Relaxed structures from a DFT study of interstitial C near the interface of nitrided SiO2 on 4H-SiC(11-20)

They can include metastable forms and reference structures, such as a clean host or a free molecule. Learned potentials proposed many of the starting structures, and made any amorphous part.

A periodic cell (C69H4N12O60Si107, net moment 2 μB), relaxed in r2SCAN:
252
Lattice="10.6618 0 0 0 10.0772 0 0.2082 1.0451 27.3764" pbc="T T T"
N 4.217 6.548 0.049
Si 2.598 0.122 0.64
C 2.703 2.029 0.583
Si 0.951 2.866 0.637
Si 4.507 4.973 0.585
Si 8.084 0.444 0.737
Si 9.939 5.384 0.688
Si 6.343 7.975 0.75
C 6.384 9.797 0.744
Si 6.29 2.776 0.78
N 6.189 4.529 0.843
Si 0.906 7.834 0.787
N 7.907 2.176 0.915
N 0.868 4.637 0.853
N 9.99 7.128 0.931
C 4.59 7.494 0.869
N 0.974 9.586 0.892
C 8.915 4.681 2.127
Si 0.076 0.244 2.212
Si 5.38 0.283 2.233
C 0.047 2.136 2.152
Si 3.57 2.707 2.21
Si 8.924 2.8 2.199
C 3.571 4.61 2.169
Si 1.816 5.278 2.194
Si 7.126 5.274 2.155
C 1.854 7.167 2.246
C 7.205 7.174 2.182
Si 8.983 7.8 2.213
C 3.589 9.74 2.207
C 8.972 9.708 2.182
C 5.35 2.149 2.265
Si 3.578 7.88 2.332
Si 0.912 2.775 3.741
C 0.926 4.665 3.75
C 6.271 4.676 3.741
Si 4.481 5.279 3.725
Si 9.808 5.3 3.733
Si 2.701 0.267 3.766
Si 8.065 0.261 3.752
C 2.682 2.149 3.76
C 8.059 2.165 3.764
Si 6.266 2.782 3.774
C 4.506 7.183 3.793
C 9.822 7.198 3.781
Si 0.942 7.807 3.782
Si 6.289 7.805 3.753
C 0.934 9.702 3.778
C 6.282 9.697 3.754
Si 0.051 0.257 5.309
Si 5.389 0.254 5.295
C 0.042 2.151 5.293
C 5.376 2.151 5.302
Si 3.595 2.776 5.293
Si 8.931 2.776 5.305
C 3.599 4.662 5.28
C 8.929 4.666 5.281
Si 1.818 5.289 5.291
Si 7.153 5.298 5.286
C 1.834 7.186 5.31
C 7.165 7.19 5.295
Si 3.611 7.81 5.323
Si 8.938 7.816 5.309
C 3.609 9.702 5.295
C 8.937 9.704 5.298
C 2.712 2.152 6.837
C 8.042 2.153 6.844
Si 0.934 2.774 6.833
Si 6.265 2.777 6.837
C 0.935 4.662 6.833
C 6.267 4.666 6.828
Si 4.49 5.294 6.827
Si 9.822 5.296 6.827
C 9.829 7.19 6.84
Si 0.943 7.813 6.842
Si 6.274 7.814 6.832
C 0.941 9.703 6.849
C 6.272 9.703 6.833
Si 2.717 10.334 6.84
Si 8.048 10.336 6.838
C 4.498 7.189 6.852
C 10.709 2.15 8.375
C 5.376 2.154 8.369
Si 3.6 2.776 8.38
Si 8.932 2.774 8.383
C 3.602 4.665 8.368
C 8.933 4.663 8.369
Si 1.825 5.294 8.37
Si 7.158 5.298 8.367
C 1.834 7.189 8.371
C 7.166 7.191 8.363
Si 3.609 7.815 8.385
Si 8.942 7.813 8.374
C 3.606 9.705 8.381
C 8.94 9.703 8.376
Si 5.383 10.337 8.368
Si 10.715 10.333 8.39
C 2.708 2.152 9.928
C 8.04 2.152 9.925
Si 0.929 2.77 9.918
Si 6.262 2.779 9.904
C 0.935 4.659 9.908
C 6.269 4.668 9.906
Si 4.495 5.297 9.906
Si 9.82 5.291 9.912
C 4.507 7.194 9.919
C 9.836 7.186 9.905
Si 0.952 7.81 9.908
Si 6.283 7.817 9.9
C 0.944 9.7 9.938
C 6.275 9.705 9.896
Si 2.72 10.333 9.928
Si 8.053 10.335 9.916
C 5.38 2.164 11.436
C 3.616 4.673 11.445
Si 1.83 5.283 11.441
Si 7.149 5.302 11.447
C 1.847 7.19 11.429
C 7.176 7.198 11.428
Si 8.963 7.815 11.44
Si 5.396 10.339 11.428
C 10.702 2.145 11.456
Si 3.59 2.781 11.471
Si 8.918 2.762 11.477
C 8.922 4.657 11.459
Si 3.628 7.815 11.463
C 3.609 9.712 11.472
C 8.939 9.707 11.456
Si 10.716 10.325 11.49
Si 0.889 2.737 13.025
Si 6.25 2.788 12.992
C 0.93 4.641 12.989
C 6.265 4.678 13.025
Si 4.48 5.306 13.008
Si 9.843 5.299 12.973
C 4.552 7.188 13.025
C 9.887 7.186 12.972
Si 0.994 7.804 12.986
Si 6.318 7.814 12.987
C 6.291 9.708 12.965
Si 8.068 10.314 13.024
Si 2.706 10.353 13.022
C 8.018 2.142 13.055
C 2.665 2.161 13.054
C 0.951 9.692 13.088
N 10.573 2.019 14.338
N 5.223 2.161 14.268
N 3.491 4.642 14.324
N 2.014 7.122 14.252
N 7.322 7.155 14.287
Si 1.881 5.387 14.424
N 9.009 9.594 14.36
Si 5.349 10.475 14.385
Si 3.643 2.89 14.484
Si 7.24 5.395 14.474
Si 3.591 7.836 14.489
Si 8.935 7.833 14.451
C 3.652 9.703 14.499
Si 8.99 2.78 14.553
C 8.997 4.684 14.563
Si 10.599 10.343 14.569
H 3.143 10.055 15.405
O 6.366 10.149 15.588
O 0.918 5.17 15.743
H 8.41 2.285 15.82
O 6.454 4.943 15.812
O 9.641 7.125 15.763
Si 9.979 5.516 15.937
O 4.194 7.323 15.907
O 3.153 2.535 16.014
O 0.451 9.894 16.074
O 4.157 4.697 17.145
Si 5.741 5.065 17.238
Si 6.41 10.033 17.169
Si 3.345 3.332 17.433
O 9.552 5.075 17.436
Si 4.647 7.61 17.429
O 5.149 9.133 17.61
O 7.788 9.347 17.592
Si 0.536 9.988 17.705
O 6.427 1.423 17.794
O 5.848 6.58 17.776
O 0.364 1.467 18.083
O 1.909 3.581 18.1
O 6.422 4.016 18.252
O 1.967 9.473 18.256
O 4.238 2.519 18.526
O 3.427 7.359 18.455
O 10.097 9.154 18.569
Si 5.848 2.584 18.727
Si 0.94 2.651 19.004
Si 9.897 5.036 19.017
Si 8.545 9.295 19.012
O 0.46 6.056 19.339
Si 2.76 8.544 19.327
O 10.339 3.545 19.465
O 7.915 8.035 19.799
O 8.648 5.505 19.949
O 8.287 10.606 19.94
O 3.972 9.36 20.016
O 1.808 2.069 20.233
O 6.339 2.364 20.234
O 1.808 7.948 20.497
Si 0.692 6.817 20.757
Si 8.463 6.893 20.79
Si 7.242 1.235 20.966
O 9.931 7.433 21.247
Si 4.59 9.777 21.446
O 6.165 10.189 21.458
Si 2.308 1.75 21.721
O 3.715 0.984 21.871
O 1.083 5.752 21.918
O 8.114 1.985 22.111
O 7.49 6.684 22.054
O 1.119 0.887 22.416
O 4.382 8.517 22.428
O 2.562 3.097 22.584
O 9.796 4.088 22.709
O 7.081 4.249 22.884
Si 8.39 3.296 23.037
Si 0.279 5.167 23.203
Si 6.866 5.809 23.282
O 5.318 6.283 23.54
Si 4.909 7.857 23.8
O 10.229 6.35 24.013
Si 0.895 10.814 24.012
Si 2.294 3.3 24.166
O 6.327 8.519 24.151
O 1.379 4.617 24.259
O 10.001 10.679 24.338
O 1.791 9.604 24.538
O 8.557 2.807 24.581
O 1.412 2.08 24.749
O 7.706 5.975 24.666
O 3.644 3.32 25.047
O 3.853 8.227 24.969
O 8.873 8.262 24.98
O 7.501 10.539 25.039
Si 9.107 6.668 25.108
Si 8.846 1.339 25.181
Si 7.43 8.943 25.216
Si 2.764 9.153 25.745
Si 4.061 3.639 26.572
O 9.523 6.148 26.585
O 3.32 10.464 26.619
O 4.072 5.241 26.7
O 7.055 8.45 26.701
O 9.19 1.316 26.76
H 0.405 3.606 26.785
O 1.79 8.366 26.777
O 5.644 3.25 26.855
H 6.049 1.047 27.214

A periodic cell (C69H4N12O60Si107, net moment 2 μB), relaxed in r2SCAN:
252
Lattice="10.6618 0 0 0 10.0772 0 0.2082 1.0451 27.3764" pbc="T T T"
Si 6.105 7.941 0.385
Si 2.696 0.175 0.601
C 2.757 2.131 0.582
Si 8.016 0.401 0.696
Si 0.979 2.867 0.651
Si 9.985 5.378 0.674
C 6.265 9.774 0.66
Si 6.278 2.823 0.8
Si 4.63 5.286 0.821
N 10.216 7.111 0.834
Si 1.104 7.818 0.757
N 1.077 9.591 0.844
N 7.876 2.142 0.901
N 0.904 4.623 0.862
N 6.23 4.563 0.949
N 4.685 7.045 0.939
C 7.539 7.355 1.317
Si 9.148 7.851 1.994
C 0.073 2.115 2.141
C 8.953 4.638 2.134
C 9.006 9.725 2.122
Si 0.125 0.234 2.159
Si 5.39 0.235 2.225
Si 3.607 2.729 2.228
Si 8.936 2.747 2.18
Si 1.844 5.256 2.222
C 3.645 9.639 2.153
C 5.365 2.112 2.272
C 3.608 4.629 2.251
Si 7.144 5.114 2.324
C 1.942 7.135 2.252
Si 3.704 7.736 2.256
C 7.016 6.908 2.538
Si 2.731 0.196 3.73
Si 8.092 0.206 3.73
C 2.706 2.098 3.748
Si 0.931 2.737 3.738
Si 9.819 5.271 3.722
C 9.805 7.179 3.684
C 0.95 9.666 3.744
C 8.074 2.111 3.757
Si 6.266 2.69 3.815
C 0.939 4.631 3.762
Si 4.492 5.232 3.816
Si 0.963 7.773 3.754
C 6.298 9.651 3.754
C 6.257 4.547 3.859
C 4.481 7.137 3.851
Si 6.226 7.77 3.914
Si 0.064 0.214 5.291
C 0.054 2.11 5.288
C 5.371 2.079 5.333
Si 3.597 2.719 5.308
Si 8.941 2.735 5.298
C 3.591 4.608 5.332
C 8.941 4.631 5.284
Si 1.815 5.247 5.311
Si 7.158 5.24 5.342
C 1.808 7.145 5.314
Si 3.58 7.767 5.344
Si 8.939 7.771 5.273
C 3.607 9.654 5.293
C 8.949 9.658 5.282
Si 5.389 10.277 5.309
C 7.166 7.138 5.38
C 2.709 2.106 6.85
C 8.047 2.111 6.841
Si 0.934 2.732 6.838
C 0.932 4.62 6.848
Si 9.823 5.256 6.834
C 9.822 7.15 6.826
Si 0.931 7.773 6.845
C 0.94 9.662 6.844
C 6.275 9.655 6.847
Si 2.715 10.291 6.842
Si 8.053 10.291 6.83
Si 6.265 2.727 6.856
C 6.265 4.615 6.872
Si 4.487 5.248 6.864
C 4.488 7.146 6.872
Si 6.27 7.768 6.886
C 5.373 2.11 8.386
C 10.707 2.11 8.379
Si 3.597 2.734 8.393
Si 8.931 2.735 8.385
C 3.597 4.623 8.395
C 8.932 4.624 8.378
Si 1.821 5.254 8.383
Si 7.156 5.255 8.398
C 7.163 7.147 8.403
C 1.826 7.15 8.377
Si 3.601 7.774 8.401
Si 8.937 7.773 8.371
C 3.602 9.664 8.386
C 8.938 9.663 8.373
Si 5.381 10.296 8.379
Si 10.713 10.294 8.388
C 2.704 2.114 9.939
C 8.037 2.115 9.928
Si 0.925 2.733 9.924
Si 6.259 2.741 9.918
C 0.931 4.622 9.919
C 6.265 4.629 9.93
Si 4.491 5.26 9.927
Si 9.817 5.254 9.919
C 9.831 7.15 9.906
C 4.501 7.157 9.938
Si 0.946 7.774 9.913
Si 6.278 7.78 9.925
C 0.939 9.664 9.941
C 6.271 9.667 9.908
Si 2.715 10.296 9.934
Si 8.049 10.297 9.916
C 5.374 2.129 11.448
Si 1.826 5.25 11.45
C 1.842 7.157 11.437
C 7.171 7.164 11.449
Si 8.957 7.782 11.444
Si 5.39 10.306 11.437
C 10.697 2.111 11.46
Si 3.585 2.747 11.481
Si 8.913 2.728 11.481
C 3.612 4.639 11.462
C 8.918 4.623 11.466
Si 7.145 5.268 11.462
Si 3.622 7.781 11.478
C 3.603 9.678 11.48
C 8.933 9.674 11.458
Si 10.711 10.291 11.492
Si 0.884 2.708 13.028
Si 6.244 2.757 13.001
C 0.925 4.611 12.995
C 6.261 4.646 13.036
Si 4.476 5.276 13.021
Si 9.839 5.268 12.976
C 4.547 7.158 13.045
C 9.882 7.155 12.975
Si 0.988 7.774 12.992
Si 6.312 7.784 13.003
C 6.284 9.677 12.973
Si 2.698 10.323 13.029
Si 8.06 10.284 13.026
C 2.658 2.13 13.064
C 8.011 2.111 13.059
C 0.943 9.663 13.095
N 10.565 1.995 14.339
N 5.217 2.132 14.277
N 3.487 4.614 14.334
N 2.007 7.094 14.259
N 7.318 7.128 14.301
Si 1.878 5.358 14.427
N 9 9.566 14.36
Si 5.341 10.447 14.391
Si 3.637 2.862 14.493
Si 7.237 5.369 14.48
Si 3.58 7.811 14.508
Si 8.932 7.805 14.454
C 3.644 9.677 14.507
Si 8.983 2.754 14.555
C 8.993 4.657 14.565
Si 10.585 10.321 14.571
H 3.135 10.033 15.413
O 6.355 10.121 15.595
O 0.918 5.139 15.745
H 8.405 2.259 15.824
O 6.441 4.922 15.811
O 9.646 7.101 15.762
Si 9.981 5.49 15.931
O 4.161 7.32 15.944
O 3.149 2.517 16.025
O 0.416 9.902 16.088
O 4.147 4.695 17.148
Si 5.732 5.059 17.236
Si 6.406 10.028 17.176
Si 3.336 3.328 17.435
O 9.558 5.05 17.428
Si 4.648 7.605 17.456
O 5.155 9.126 17.638
O 7.792 9.358 17.593
Si 0.52 9.975 17.716
O 6.413 1.423 17.791
O 5.853 6.572 17.772
O 1.897 3.581 18.094
O 0.394 1.442 18.151
O 6.415 4.014 18.249
O 1.953 9.417 18.205
O 4.228 2.522 18.534
O 3.462 7.357 18.524
O 10.086 9.142 18.587
Si 5.838 2.586 18.724
Si 0.949 2.664 19.032
Si 9.896 5.029 19.006
Si 8.532 9.294 19.022
O 0.459 6.047 19.346
Si 2.741 8.557 19.329
O 10.329 3.542 19.471
O 7.871 8.04 19.798
O 8.628 5.509 19.897
O 8.288 10.609 19.947
O 3.889 9.47 20.001
O 6.341 2.382 20.228
O 1.831 2.174 20.29
O 1.778 7.972 20.494
Si 0.667 6.838 20.75
Si 8.434 6.878 20.758
Si 7.231 1.243 20.956
O 9.893 7.442 21.214
Si 4.55 9.85 21.419
O 6.14 10.195 21.406
Si 2.365 1.879 21.771
O 3.774 1.108 21.88
O 1.048 5.811 21.95
O 7.482 6.601 22.018
O 8.096 2 22.106
O 4.263 8.582 22.385
O 1.205 0.995 22.484
O 2.62 3.224 22.645
O 9.681 4.209 22.628
Si 8.357 3.32 23.022
O 7.002 4.218 22.953
Si 10.826 5.247 23.191
Si 6.831 5.8 23.276
O 5.29 6.319 23.488
Si 4.955 7.915 23.678
O 6.443 8.559 23.708
O 10.13 6.449 24.001
Si 1.039 10.876 24.079
Si 2.286 3.453 24.214
O 1.178 4.613 24.273
O 10.15 10.701 24.414
O 8.672 2.836 24.545
O 1.93 9.638 24.559
O 7.645 6.011 24.673
O 1.617 2.114 24.83
O 7.556 10.604 24.767
Si 7.329 9.029 24.95
O 4.064 8.299 24.985
Si 8.899 1.345 25.119
O 3.577 3.794 25.112
Si 9.036 6.702 25.15
O 8.754 8.297 25.153
Si 2.955 9.217 25.731
O 6.402 8.666 26.2
Si 4.057 4.018 26.636
O 9.519 6.135 26.589
O 3.486 10.534 26.598
O 9.101 1.258 26.713
O 5.606 3.482 26.835
H 0.443 3.596 26.794
O 2.102 8.36 26.804
O 4.148 5.642 26.879
H 5.93 1.234 27.219

A periodic cell (C69H4N12O60Si107, charge -1, net moment 1 μB), relaxed in r2SCAN:
252
Lattice="10.6618 0 0 0 10.0772 0 0.2082 1.0451 27.3764" pbc="T T T"
Si 2.605 0.177 0.597
C 2.698 2.128 0.558
Si 0.909 2.851 0.625
Si 9.905 5.398 0.645
Si 7.99 0.42 0.72
N 0.838 4.619 0.665
Si 6.17 7.828 0.687
Si 0.875 7.918 0.692
C 6.279 9.704 0.692
Si 6.24 2.856 0.78
Si 4.547 5.288 0.766
N 0.954 9.671 0.811
N 7.832 2.163 0.896
N 6.154 4.606 0.87
N 4.611 7.038 0.861
N 9.968 7.157 0.888
Si 1.79 5.4 1.924
C 1.923 7.253 2.007
C 8.84 4.664 2.052
C 7.152 7.18 2.122
C 3.619 9.669 2.109
C 8.931 9.734 2.139
Si 0.067 0.225 2.205
Si 5.358 0.276 2.201
C 0.032 2.14 2.164
C 5.329 2.159 2.245
Si 3.544 2.736 2.214
Si 8.893 2.784 2.179
C 3.51 4.647 2.207
Si 7.103 5.29 2.159
Si 3.643 7.787 2.151
Si 8.914 7.848 2.156
C 0.722 5.437 3.362
Si 9.62 5.418 3.609
Si 8.055 0.246 3.737
C 2.733 2.026 3.746
C 6.259 4.662 3.749
C 4.48 7.172 3.745
C 9.647 7.288 3.731
Si 0.921 7.397 3.694
Si 6.266 7.79 3.724
C 0.927 9.604 3.74
C 6.271 9.684 3.727
Si 2.699 10.215 3.716
C 8.051 2.151 3.753
Si 0.949 2.59 3.796
Si 6.26 2.767 3.766
Si 4.453 5.273 3.763
C 1.165 4.324 4.15
C 8.959 4.649 5.239
Si 5.39 0.217 5.279
C 10.698 2.039 5.335
C 5.398 2.11 5.305
Si 3.619 2.713 5.288
Si 8.957 2.747 5.283
Si 7.159 5.273 5.289
C 1.868 7.09 5.345
C 7.132 7.166 5.287
Si 3.608 7.765 5.301
Si 8.892 7.825 5.291
C 3.615 9.646 5.282
C 8.916 9.691 5.298
Si 0.061 10.232 5.28
C 3.704 4.604 5.358
Si 1.948 5.199 5.495
C 2.722 2.105 6.84
C 8.058 2.135 6.843
Si 0.937 2.716 6.848
Si 6.285 2.745 6.835
Si 9.848 5.269 6.807
C 9.828 7.163 6.815
Si 0.958 7.76 6.827
Si 6.271 7.785 6.829
C 0.95 9.641 6.848
C 6.277 9.674 6.829
Si 2.72 10.283 6.82
Si 8.055 10.319 6.83
C 0.947 4.605 6.95
C 6.316 4.631 6.855
Si 4.552 5.257 6.867
C 4.509 7.151 6.853
C 5.388 2.12 8.372
C 10.719 2.1 8.396
Si 3.611 2.739 8.377
Si 8.949 2.743 8.378
C 3.624 4.627 8.396
C 8.961 4.632 8.371
Si 1.84 5.254 8.432
Si 7.192 5.265 8.377
C 1.84 7.146 8.388
C 7.178 7.158 8.364
Si 3.614 7.776 8.378
Si 8.954 7.779 8.357
C 3.612 9.667 8.377
C 8.945 9.669 8.373
Si 5.388 10.303 8.358
Si 10.724 10.287 8.381
C 2.719 2.115 9.934
C 8.05 2.119 9.927
Si 0.939 2.731 9.928
Si 6.274 2.746 9.902
C 6.288 4.635 9.918
Si 4.512 5.262 9.919
Si 9.838 5.257 9.913
C 4.517 7.16 9.926
C 9.846 7.153 9.904
Si 0.962 7.775 9.911
Si 6.294 7.784 9.895
C 0.952 9.663 9.945
C 6.283 9.672 9.895
Si 2.727 10.296 9.92
Si 8.062 10.301 9.907
C 0.949 4.62 9.959
C 5.389 2.132 11.44
C 1.857 7.157 11.443
C 7.185 7.166 11.433
Si 8.972 7.782 11.434
Si 5.404 10.307 11.421
C 10.71 2.11 11.469
Si 3.6 2.748 11.469
Si 8.927 2.73 11.474
C 3.63 4.64 11.463
C 8.933 4.624 11.464
Si 1.843 5.25 11.466
Si 7.161 5.27 11.451
Si 3.637 7.782 11.463
C 3.616 9.679 11.473
C 8.945 9.674 11.457
Si 10.723 10.29 11.489
Si 0.895 2.706 13.031
Si 6.257 2.756 12.992
C 0.938 4.609 13.012
C 6.274 4.646 13.035
Si 4.489 5.275 13.016
Si 9.852 5.267 12.972
C 4.561 7.157 13.037
C 9.895 7.155 12.974
Si 1.003 7.773 12.992
Si 6.326 7.783 12.986
C 6.298 9.678 12.965
Si 2.71 10.321 13.017
Si 8.075 10.283 13.019
C 2.671 2.129 13.057
C 8.024 2.111 13.058
C 0.956 9.661 13.098
N 10.579 1.991 14.349
N 5.23 2.13 14.274
N 3.499 4.613 14.337
N 2.019 7.093 14.267
N 7.328 7.126 14.292
Si 1.887 5.358 14.437
Si 8.942 7.804 14.446
N 9.012 9.565 14.363
Si 5.35 10.443 14.377
Si 3.648 2.86 14.479
Si 7.247 5.367 14.476
Si 3.596 7.809 14.495
C 3.655 9.674 14.498
Si 8.994 2.751 14.551
C 9.002 4.654 14.561
Si 10.599 10.316 14.573
H 3.146 10.031 15.403
O 6.349 10.104 15.593
H 8.414 2.261 15.822
O 6.467 4.926 15.826
O 0.921 5.148 15.759
O 9.645 7.1 15.764
Si 9.979 5.489 15.926
O 4.187 7.317 15.931
O 3.148 2.509 16.011
O 0.433 9.888 16.097
O 4.154 4.683 17.139
Si 5.738 5.047 17.241
Si 6.399 10.017 17.172
Si 3.33 3.322 17.416
O 9.524 5.042 17.417
Si 4.643 7.594 17.451
O 7.791 9.356 17.589
O 5.153 9.113 17.651
Si 0.525 9.977 17.724
O 6.403 1.414 17.783
O 5.84 6.558 17.791
O 0.384 1.451 18.132
O 1.891 3.59 18.07
O 6.4 3.996 18.267
O 1.954 9.441 18.262
O 4.209 2.505 18.518
O 3.429 7.343 18.489
O 10.081 9.155 18.598
Si 5.816 2.563 18.725
Si 0.944 2.673 19.01
Si 9.863 5.026 18.994
Si 8.522 9.286 19.02
O 0.414 6.064 19.306
Si 2.737 8.524 19.347
O 10.324 3.547 19.458
O 7.869 8.018 19.777
O 8.605 5.489 19.913
O 8.245 10.582 19.961
O 3.921 9.352 20.063
O 6.285 2.325 20.235
O 1.839 2.178 20.254
O 1.765 7.929 20.5
Si 0.637 6.807 20.734
Si 8.408 6.868 20.764
Si 7.186 1.204 20.979
O 9.874 7.42 21.22
Si 4.53 9.792 21.49
O 6.118 10.154 21.475
Si 2.333 1.867 21.747
O 3.713 1.048 21.871
O 1.013 5.726 21.883
O 7.423 6.638 22.011
O 8.044 1.97 22.12
O 1.113 1.043 22.431
O 4.262 8.574 22.514
O 2.635 3.201 22.616
O 9.673 4.121 22.629
O 6.986 4.228 22.912
Si 8.314 3.292 23.031
Si 10.822 5.173 23.154
Si 6.8 5.803 23.271
O 5.262 6.306 23.528
Si 4.887 7.88 23.833
O 10.134 6.382 23.94
O 6.331 8.547 24.043
Si 0.99 10.885 24.03
Si 2.297 3.424 24.189
O 1.199 4.592 24.233
O 1.947 9.658 24.409
O 10.111 10.726 24.418
O 8.575 2.808 24.559
O 7.647 6.001 24.639
O 1.593 2.102 24.791
O 7.527 10.55 24.949
O 8.841 8.287 24.966
O 3.586 3.744 25.084
Si 9.051 6.69 25.082
O 3.941 8.212 25.112
Si 8.867 1.343 25.176
Si 7.392 8.964 25.162
Si 2.791 9.203 25.716
O 9.459 6.166 26.544
Si 4.012 3.992 26.627
O 1.712 8.444 26.644
O 6.904 8.432 26.594
O 3.349 10.487 26.596
O 9.125 1.306 26.756
H 0.353 3.478 26.81
O 5.567 3.476 26.825
O 4.066 5.624 26.83
H 5.941 11.109 27.187
